TPSS predicts that BaCoRhGe2 [I-4m2] has a formation energy per atom of -0.5 eV per atom.